amorphous In-Zn oxide (In:Zn = 2:1), O atom (bonded to 2 In and 2 Zn; 2.84 Å from the defect) at an O vacancy (charge +2; the missing O was bonded to 4 In and 1 Zn; nearest metals In at 2.3 Å, In at 2.3 Å, Zn at 2.4 Å, In at 2.4 Å and In at 2.5 Å)
functional: HSE06 on r²SCAN geometries
remark: such values missed their lab check; a learned potential made the glass
¹⁷O quadrupolar coupling constant C_Q: 2.01 MHz

hafnon (HfSiO4), nitrogen at the oxygen position complexed with silicon on the hafnium site, charge +3, atom: N with 2 O at 1.46 Å, 1 Si at 1.85 Å and 1 Hf at 2.91 Å, part of the defect
functional: PBEsol ΔSCF on r²SCAN geometries
remark: such values missed their lab check
N 1s core-level binding energy shift relative to substitutional N on the O site in charge state -1: 7.75 eV

interstitial O near the Al2O3/As-terminated In0.5Ga0.5As(001) interface, 0.0 Å into the amorphous Al2O3 from interface 1, the upper As-terminated (001) face of In0.5Ga0.5As against Al2O3, bonded to 2 Al + 1 Ga at charge 0, bonded to 2 Al at charge -2
functional: HSE06
remark: one site in one model; shallow levels aren't counted; the defect moves or rebonds away from this site
charge state with the lowest formation energy at every Fermi level in the In0.5Ga0.5As gap: 0.00 e

rutile SnO2 (P42/mnm, no. 136), silver at the tin position, charge -1, spin 1, about D2h symmetry, nucleus: Sn with 6 O at 2.02 to 2.08 Å, 3.72 Å from the atom with the most spin, mean of 4 alike
functional: HSE06
remark: the isotropic part lacks core polarization
Fermi contact term of the ¹¹⁹Sn hyperfine interaction: -4.37 MHz
axial component b of the tin-119 hyperfine tensor (A∥ = A_iso + 2b): -2.77 MHz